(01-12) B2O6SrTi surface (R-3), terminated by a half-occupied layer of O, with B, O, a half-occupied layer of O and SrTi beneath
functional: DFT-r2SCAN
theoretical band gap at the surface: 3.37 eV